Simulation summary

transition state no. 3 for Ge-Se bond cleavage of the GeSe cluster model GeH$_{2}$(OH)-SeGeH$_{3}$ by aqueous H$_{3}$O⁺-assisted acid hydrolysis, 3 further explicit waters, etchant at 1 mol/L, associative path; at this point: Ge-Se breaks and H transfer | B3LYP-D4/C-PCM | Ge–Se distance to the leaving group 3.256 Å | imaginary frequency magnitude 438 cm-1